## full-Heusler Rh2MnSb (Fm-3m)
r2SCAN results
intraband plasma frequency: 5.50 eV
root mean square (RMS) electron velocity on the Fermi surface: 5.63 ×10⁵ m/s
ρλ: 11.1 ×10⁻¹⁶ Ω m²
spin polarization P of the electric current: 77 %

## tetragonal Mg₅Pd₄Cu (P4/mmm, #123)
r2SCAN results
intraband plasma frequency: 6.63 eV
root mean square (RMS) electron velocity on the Fermi surface: 8.60 ×10⁵ m/s
ρλ: 10.2 ×10⁻¹⁶ Ω m²
ħω_p,min: 6.58 eV
plasma frequency along the direction where it is highest: 6.65 eV
best-axis ρλ: 9.60 ×10⁻¹⁶ Ω m²

## orthorhombic Sc₄GeS₂ (Cmcm, #63)
r2SCAN results
intraband plasma frequency: 2.41 eV
root mean square (RMS) electron velocity on the Fermi surface: 2.57 ×10⁵ m/s
ρλ: 23.5 ×10⁻¹⁶ Ω m²
ħω_p,min: 1.97 eV
plasma frequency along the direction where it is highest: 2.70 eV
best-axis ρλ: 19.1 ×10⁻¹⁶ Ω m²

## orthorhombic Y₂ScAu (Imm2, #44)
r2SCAN results
intraband plasma frequency: 3.25 eV
root mean square (RMS) electron velocity on the Fermi surface: 3.59 ×10⁵ m/s
ρλ: 18.0 ×10⁻¹⁶ Ω m²
ħω_p,min: 2.83 eV
plasma frequency along the direction where it is highest: 3.82 eV
best-axis ρλ: 15.4 ×10⁻¹⁶ Ω m²

## HfNb2Te2 (I4/mmm)
r2SCAN+rVV10 results
intraband plasma frequency: 3.53 eV
root mean square (RMS) electron velocity on the Fermi surface: 4.27 ×10⁵ m/s
ρλ: 18.3 ×10⁻¹⁶ Ω m²
ħω_p,min: 1.64 eV
plasma frequency along the direction where it is highest: 4.17 eV
best-axis ρλ: 13.4 ×10⁻¹⁶ Ω m²

## Tb2Ni3Si5 (Ibam)
r2SCAN results
intraband plasma frequency: 3.25 eV
root mean square (RMS) electron velocity on the Fermi surface: 5.09 ×10⁵ m/s
ρλ: 25.6 ×10⁻¹⁶ Ω m²
ħω_p,min: 2.57 eV
plasma frequency along the direction where it is highest: 3.60 eV
best-axis ρλ: 20.7 ×10⁻¹⁶ Ω m²

## orthorhombic VMn₂Si₆ (C222, #21)
r2SCAN results
intraband plasma frequency: 0.78 eV
root mean square (RMS) electron velocity on the Fermi surface: 1.92 ×10⁵ m/s
ρλ: 161 ×10⁻¹⁶ Ω m²
ħω_p,min: 0.60 eV
plasma frequency along the direction where it is highest: 0.96 eV
best-axis ρλ: 117 ×10⁻¹⁶ Ω m²

## orthorhombic BaGaN (Pmma, #51)
r2SCAN+rVV10 results
intraband plasma frequency: 1.43 eV
root mean square (RMS) electron velocity on the Fermi surface: 3.27 ×10⁵ m/s
ρλ: 93.7 ×10⁻¹⁶ Ω m²
ħω_p,min: 1.22 eV
plasma frequency along the direction where it is highest: 1.67 eV
best-axis ρλ: 71.1 ×10⁻¹⁶ Ω m²